Computed values

r2SCAN run on rhombohedral ThMg3Rh4 (space group R-3m, No. 166) finished: plasma frequency = 3.38 eV, vF,rms = 4.93 ×10⁵ m/s, bulk resistivity × electron mean free path = 22.3 ×10⁻¹⁶ Ω m², minimum plasma energy ħω_p = 2.35 eV, Drude plasma energy (maximum over directions) = 3.79 eV, ρλ along the most favorable axis = 18.1 ×10⁻¹⁶ Ω m²